Simulation summary

Calculations on the Sr(Hf)–W(Hf) pair in baddeleyite-type HfO2 (charge -1, spin 1/2, about C1 symmetry, nucleus: O with 1 W at 1.91 Å, 1 Hf at 2.07 Å and 1 Sr at 2.46 Å, 1.91 Å from the atom with the most spin) with DFT-HSE06 yield a smallest-magnitude principal value of the ¹⁷O hyperfine tensor of 9.84 MHz, a principal component of A(¹⁷O) with the second-largest magnitude of 12.5 MHz, a ¹⁷O HFC principal value Aii (greatest in magnitude) of -21.5 MHz and a core contribution to the ¹⁷O Fermi contact term of 6.15 MHz. Calculations on the Mg(Al)–Zn(Al) pair in sapphire (Al2O3) (charge -1, spin 1/2, about C1 symmetry, nucleus: O with 3 Al at 1.82 to 1.96 Å and 1 Mg at 2.09 Å, 2.73 Å from the atom with the most spin) with DFT-HSE06 (remark: HSE06, which gave the structure, may spread the hole too far) yield a smallest-magnitude principal value of the ¹⁷O hyperfine tensor of 2.51 MHz, a principal component of A(¹⁷O) with the second-largest magnitude of 2.53 MHz, a ¹⁷O HFC principal value Aii (greatest in magnitude) of -27.2 MHz and a core contribution to the ¹⁷O Fermi contact term of 8.12 MHz. Calculations on Sb on Hf's site in HfZrO4 [Pc] (polar orthorhombic phase, Hf and Zr in alternate (001) planes, charge 0, spin 1/2, about C1 symmetry, nucleus: O with 2 Zr at 2.16 to 2.27 Å, 1 Sb at 2.17 Å and 1 Hf at 2.25 Å, 2.17 Å from the atom with the most spin) with DFT-HSE06 (remark: this charge is never the stable one) yield a smallest-magnitude principal value of the ¹⁷O hyperfine tensor of -60.8 MHz, a principal component of A(¹⁷O) with the second-largest magnitude of -61.1 MHz, a ¹⁷O HFC principal value Aii (greatest in magnitude) of -117 MHz and a core contribution to the ¹⁷O Fermi contact term of 14.9 MHz.